First-principles data

Within PET-MAD-S 1.6 (machine-learned potential), GeSn₃ (space group #115) is found to have a mixing energy relative to Ge and Sn in the Fd-3m structure of 33.76 meV per atom.